Simulation summary

Sc$_5$GeTe$_4$ (100) surface (I4/m), 4.6 Å film
functional: DFT (LDA)
WF: 3.80 eV

Rh$_2$TiSi (100) surface (I4/mmm), 7.8 Å film
functional: rVV10
WF: 4.49 eV

AuFe$_2$Zr$_3$, (101) film, about 9 Å thick (on the ordered crystal's own axes), with Co for the outermost Fe
functional: DFT-PBEsol
WF: 3.98 eV

HfMgAs$_2$ (11-20) surface (R3m), 9.5 Å film
functional: DFT (r2SCAN)
WF: 4.49 eV

HfSn2S2Se4, As substituting for S in a sheet, 1 in 6
functional: DFT (r2SCAN)
WF: 6.29 eV

Mo$_2$VNb (110) surface (Fm-3m), 8.8 Å film
functional: WC
WF: 4.19 eV

InSc$_2$S, (11-20) film, about 9 Å thick (on the ordered crystal's own axes), with Se for the outermost S
functional: DFT (r2SCAN)
WF: 3.04 eV

TiZrHfTe$_6$ (Cm), sheet, 1 layer
functional: HSE06+D3(BJ)
WF: 4.83 eV